Simulation summary

Sn2HgSeTe2 (I4/mmm) was studied in DFT-r2SCAN, where its enthalpy of formation equals -0.2 eV/atom.

CoPt3Ni3 (No. 44) was studied in PET-OMat-S (machine-learned potential), where its enthalpy of formation equals -0.1 eV/atom.

Within HSE06+D3(BJ), Hf2Br5Cl (No. 38) is found to have an enthalpy of formation of -1.7 eV/atom.

Within DFT-r2SCAN, ZnLa2PbO6 (No. 148) is found to have an enthalpy of formation of -2.5 eV/atom.

RbMoO3Cl (P21/m) was studied in TM (remark: doubtful: it includes the strain energy of another functional's geometry), where its enthalpy of formation equals -1.8 eV/atom.

CdHg2ZnTe4 (No. 82) was studied in vdW-DF-C09, where its enthalpy of formation equals -0.2 eV/atom.

Within MACE-MPA-0 (machine-learned potential), Cu2Ni (No. 63) is found to have an enthalpy of formation of 0.0 eV/atom.

K2LiP (No. 63) was studied in WC, where its enthalpy of formation equals -0.5 eV/atom.

Sn2PtSe5S (No. 8) was studied in rev-vdW-DF2, where its enthalpy of formation equals -0.4 eV/atom.

Within DFT (LDA), CoNi3GeSi3 (R3) (remark: doubtful: it includes the strain energy of another functional's geometry) is found to have an enthalpy of formation of -0.5 eV/atom.

Zn3HgSSe3 (No. 6) was studied in DFT-PBEsol, where its enthalpy of formation equals -0.5 eV/atom.

Within DFT-r2SCAN, Rb2In2As2O (No. 12) is found to have an enthalpy of formation of -0.9 eV/atom.